Calculations on Zn2BeTe3 [P3m1] (at 2 GPa) with PET-MAD-S 1.6+D3(BJ) (machine-learned potential) yield a min. optical phonon freq. at Γ (imag. as negative) of 42.23 cm-1.
Calculations on In2Ru [Fddd] with r²SCAN yield a formation energy from the elements of 0.0 eV per atom.